DFT results

Task: estimate the RPBE//r2SCAN+rVV10 result for the etch step (*N)2SiF2 + COF2(g) → (*N)SiF3 + *N(COF) (COF2 breaking the Si-N back bond; once the site has reacted with 1 HF; the site also has a dative bond to *NH2) on β-Si3N4(0001) (F: 6.0 nm⁻², NH: 6.0 nm⁻²) (simulation cell of 1.50 nm²) (remark: not checked against measurements).
Answer: adsorption energy before reaction (negative if bound) 0.15 eV and reaction energy (from the separated reactants to the product) 1.38 eV

Task: estimate the r2SCAN on r2SCAN+rVV10 geometries result for a surface O atom (bonded to H and Si, and to Sr of the adsorbate; 0.1 Å above the adsorbate-free surface's top heavy atom; one of 2 alike) beside intact adsorbed SrCp2 on (101) surface of α-cristobalite SiO2 with a single-silanol density of 4.9 nm⁻² (areal coverage of 0.61 per square nanometer).
Answer: Bader charge of O (ground state) -1.50 e and Bader charge of O (with the core hole, counting its charge) -1.01 e

Task: estimate the HSE06-D3(BJ)//r2SCAN+rVV10 result for the ligand transfer F* + Si(CH3)4 → CH3* + SiF(CH3)3, which hands CH3 to a top Y atom (originally bonded to 8 F) on YF3(010) (1.66 nm² cell) (remark: not checked against measurements).
Answer: adsorption energy before reaction (negative if bound) -0.48 eV, reaction energy (from the separated reactants to the separated products) 1.25 eV, reaction energy (from the separated reactants to the adsorbed products, before desorption) 0.50 eV and desorption energy of the gaseous product 0.75 eV

Q: What does GGA-PBEsol give for the Ge impurity on the (111) surface of Cu (#225) (surface: vicinal (332) (unreconstructed), step: B (close-packed, triangular microfacet), terrace width: 11.7 Å, coverage: 1 Ge/7.6 Å of step, configuration: step-attached adatom) (remark: converged only to about 0.04 eV)?
A: The change in the work function from the clean surface's is 0.10 eV.

Q: What does r2SCAN+rVV10//rev-vdW-DF2 give for Al(N(CH3)2)2(ads) on Ni2Al3(10-11) (Al termination) (remark: the same calculation in rev-vdW-DF2 missed its lab check)?
A: The formation energy (against Al(s), CH4(g), NH3(g) and H2(g)) is 1.57 eV.

Q: What does rev-vdW-DF2//r2SCAN+rVV10 give for the reaction AlCl3(g) + H* → AlCl2* + HCl(g) (exchange with a surface group; the molecule's Cl atom bonds to the surface group's H atom, and the rest of the molecule stays on the surface) at a surface N adatom on GaN (0001) growth surface, 2×2, with N adatoms and H surface coverage (A = 1.05 nm² per surface cell) (remark: not checked against measurements)?
A: The adsorption energy before reaction (negative if bound) is -3.01 eV and the reaction energy (from the separated reactants to the separated products) is 0.33 eV.

Q: What does DD-RSH-CAM give for an In atom occupying a Ta lattice site in B-Ta2O5 (#15)?
A: The displacement of the In atom from the lattice site (charge 0) is 0.14 Å.

Task: estimate the r2SCAN molecular dynamics result for a recoiling O atom in InGaZnO4 (layered, Ga/Zn-ordered structure, axes b < a < c, bonded to 3 In and 1 Zn, 182-atom cell at 0 K, kicked along [0.04 1 0.49], 31° from pointing at a bonded neighbour, on a line that passes 1.1 Å from the O atom 2.6 Å ahead, one trajectory after a recoil of 20.6 eV) (remark: may be off, as a trajectory didn't conserve energy well).
Answer: distance of the struck atom from its site (at 28.57 fs) 2.49 Å, distance of the struck atom from its site (at 42.39 fs) 3.26 Å, distance of the struck atom from its site (at 64.94 fs) 3.88 Å, distance of the struck atom from its site (at 94.82 fs) 3.91 Å, distance of the struck atom from its site (at 139.4 fs) 3.48 Å and distance of the struck atom from its site (at 210.13 fs) 3.86 Å

Task: estimate the PBEsol on r2SCAN geometries result for vacancy-mediated Mg diffusion in HfN (#225) (occupying the Hf lattice site, associated with a missing Hf atom) (remark: not checked against measurements; activation energies built on it missed their lab check).
Answer: migration barrier (in all three dimensions) 4.55 eV and top of the highest hop in which the guest moves (above the lowest guest-vacancy pair) 2.46 eV

Task: estimate the GGA-PBEsol result for C diffusion along the Σ5 (001) twist grain boundary in bcc Mo (remark: the same calculation in r2SCAN missed its lab check).
Answer: segregation energy from its most stable site in bulk Mo (negative if bound) -2.88 eV

Q: What does r2SCAN ΔSCF on r2SCAN+rVV10 geometries give for a surface Al atom (bonded to 3 N, and to N of the adsorbate; 0.1 Å above the adsorbate-free surface's top heavy atom; one of 2 alike) beside intact adsorbed Hf(NMe2)4 on bare AlN(10-10) (coverage 0.59 per nm²) (remark: its lab check passed, but had no case like this; partly dissociated, with a bond stretched by over 18%)?
A: The core-level Al 2p3/2 binding-energy shift (relative to the substrate's own line) is -0.14 eV, the initial-state part of the Al 2p3/2 shift (relative to the substrate's own line) is -0.20 eV and the final-state (screening) part of the Al 2p3/2 shift (relative to the substrate's own line) is 0.06 eV.

Task: estimate the LAK on r2SCAN geometries result for a Ga atom (bonded to 4 O; to 5 O without the defect; 3.36 Å from the defect) at an O vacancy (charge 0; the missing O was bonded to 3 In and 1 Zn; nearest metals In at 2.2 Å, In at 2.3 Å, Zn at 2.4 Å, Zn at 3.2 Å and Zn at 3.2 Å) in amorphous 2:1:3 indium-gallium-zinc oxide (remark: such values missed their lab check; a learned potential made the glass; it may ionize in a larger cell; includes a lasting rearrangement of the glass).
Answer: quadrupole coupling C_Q of ⁷¹Ga 18.9 MHz

Q: What does r2SCAN on r2SCAN+rVV10 geometries give for an N atom (in C4H13N2OSn; bonded to 2 C and Sn, and to Zn of the surface) of the adsorbed product of the step O-Sn(NMe2)3* + H2O → O-Sn(NMe2)2(OH)* + HNMe2 (earlier: Sn(NMe2)4 binds at O-H and loses NMe2 as HNMe2) on hydroxylated wurtzite ZnO(0001), with 5.6 bridging OH per nm² (coverage 0.92 per nm²) (remark: the slab has an unscreened polarization field; the product may have lower forms)?
A: The Bader charge of N (ground state) is -1.22 e, the Bader charge of N (with the core hole, counting its charge) is -1.19 e and the adsorbate's gain of Bader electrons with the core hole (which overstates the charge transfer) is 0.30.

Task: estimate the DD-PBE0 on HSE06 geometries result for a missing B atom complexed with H in an interstitial position in zinc-blende BN (spin-1/2 center with charge -1, near-Cs symmetry).
Answer: net spin on all the B atoms -0.01 electrons, net spin on all the H atoms 0.01 electrons and net spin on all the N atoms 1.00 electrons

Task: estimate the r2SCAN+rVV10 result for a single Co adatom on bare InAs(110) (remark: the adatom is only metastable, as it can enter the surface; the adatom is metastable, as it's lower once it enters or rearranges the surface; it lies within the top layers, so is no ordinary adatom).
Answer: distance to the nearest As atom (at its lowest site) 2.38 Å, height above the clean surface's outermost atom (at its lowest site) -0.57 Å, Bader charge (at its lowest site) 0.22 e and magnitude of its Hirshfeld spin moment (at its lowest site) 1.58 μB

Task: estimate the HSE06 on r2SCAN geometries result for Ca interstitial in a-Al3O3N (q = +2, E_F = E_g/2 above the VBM, average of the lowest-energy sites of all cells) (remark: not checked against measurements; a learned potential made the glass; the glass settled further in some cells).
Answer: solution energy (against a free Ca atom) -3.84 eV